{"compound": "ReIrCs₂O₈", "space_group": "I4̄2m", "system": "NM calculation", "method": "DFT (r2SCAN)", "volume [Å³ per atom]": 22}
{"compound": "LiCaFeAs2", "space_group": "P21/c", "method": "hybrid DFT (HSE06)", "volume [Å³ per atom]": 21}
{"compound": "Al₂Ba₂I", "space_group": "P6₃/mmc", "method": "r2SCAN+rVV10", "volume [Å³ per atom]": 36}
{"compound": "Ga₂KGe₂", "space_group": "I4/mmm", "method": "r2SCAN+rVV10", "volume [Å³ per atom]": 22}